Calculated properties

Q: What does DFT-HSE06 give for interstitial H near the interface of nitrided SiO2 on 4H-SiC(11-20) (6.8 Å into the 4H-SiC from interface 2, bonded to 1 C at charge +1, bonded to 4 Si at charge -1) (remark: one site in one model; this method missed its lab check)?
A: The (+1/-1) charge transition level above the VBM of 4H-SiC is 1.80 eV, the ε(+1/-1) relative to the conduction band minimum of 4H-SiC, measured downward is 1.33 eV, the E_t − E_v (+1/-1), a-SiO2 is 4.40 eV and the E_C − E_t (+1/-1, a-SiO2) is 3.08 eV.